{"formula": "NbW3Se8", "sg": "Imm2", "case": "+2% biaxial strain in the (010) plane, other dimensions held", "xc": "GFN1-xTB (tight binding)", "density of states within about 0.4 eV of the Fermi level [states/eV per atom]": 0.306, "energy relative to the unstrained cell [meV/atom]": 8.298, "mean in-plane stress, positive in tension [GPa]": 3.347}
{"formula": "HfTa2NbC4", "sg": "P2/m", "xc": "r²SCAN", "shortest distance from Hf to its first shell of neighbours [Å]": 2.276, "longest distance from Hf to its first shell of neighbours [Å]": 2.280}